With hybrid DFT (HSE06), we obtain for calcium replacing zirconium in m-zirconium dioxide (charge -1, spin 1/2, about C1 symmetry, nucleus: Zr with 7 O at 2.04 to 2.24 Å, 2.12 Å from the atom with the most spin) (remark: this charge is never the stable one; the isotropic part is numerically unsure by about 3 MHz; the isotropic part lacks core polarization) a ⁹¹Zr isotropic hyperfine coupling constant of 12.2 MHz.